According to RPBE, a F interstitial in Ni in Fm3̄m (FM state, most stable position, F 4-fold coordinated to Ni) has a d_min(F-Ni) of 1.90 Å and a shortest distance from F to any Ni site of the undistorted host lattice of 1.54 Å.